formula  space group  method  magnetic moment [μB per atom]
K₃Ni₂Cl₂F₅  I4/mmm, No. 139  r²SCAN  0.00